First-principles data

InGaZnO$_{4}$ (amorphous, low density, 4.75 g/cm³), Ga atom (bonded to 4 O at 1.78 to 1.91 Å), quenched, defect-free, sample ID 8 by HSE06 on r2SCAN geometries (remark: such values missed their lab check; a learned potential made the glass) -> ⁷¹Ga QCC (C_Q) 28.3 MHz
amorphous In-Ga-Zn oxide (In:Ga:Zn = 4:2:3), Ga atom (bonded to 4 O at 1.82 to 1.92 Å), defect-free, quenched sample 4 by r2SCAN with semicore states (remark: such values missed their lab check; a learned potential made the glass) -> ⁷¹Ga QCC (C_Q) -22.9 MHz